Computed values

wurtzite AlN [P63mc], B on Al's site next to Be on Al's site, charge 0, spin 1/2, about C1 symmetry, nucleus: Al with 4 N at 1.86 to 1.96 Å, 1.96 Å from the atom with the most spin by hybrid DFT (HSE06) => e²qQ/h of ²⁷Al 6.90 MHz, quadrupole asymmetry parameter 0.53, local spin population from Voronoi analysis 0.001 electrons, s-orbital spin population in the atom's PAW sphere -0.003 electrons, p-orbital spin population in the atom's PAW sphere -0.005 electrons, N$_d$↑ − N$_d$↓ in the atom's PAW sphere 0.003 electrons
α-Al2O3 [R-3c], Zn on Al's site next to interstitial H, charge +2, spin 1, about C1 symmetry, nucleus: Al with 6 O at 1.82 to 2.00 Å, 3.25 Å from the atom with the most spin by PBEsol on HSE06 geometries => e²qQ/h of ²⁷Al -2.47 MHz, local spin population from Voronoi analysis -0.005 electrons